Q: What does RPBE//rev-vdW-DF2 give for HCO adsorbed on Mo(110) precovered with 2.3 acac per nm² (1.75 nm² cell, acac: acetylacetonate) (remark: the same calculation in rev-vdW-DF2 missed its lab check on clean surfaces; the layer rearranges into a higher form than its reference, and a lower one may exist; the layer has a lower arrangement that the search missed)?
A: The E_form (ref. CH₄(g), H₂O(g), H₂(g)) is 1.52 eV.

Task: estimate the BEEF-vdW on rev-vdW-DF2 geometries result for an ordered monolayer of the amine C6H7N (R-NH2 → RNH2*, R = phenyl) on bare Cu(100) (5.26 molecules per nm², 2 per cell) (remark: not checked against measurements; not every molecule is bonded to the surface).
Answer: per-molecule reaction energy ΔEr (from the uncoated surface and gaseous reactant, ΔEr < 0 favorable) -0.56 eV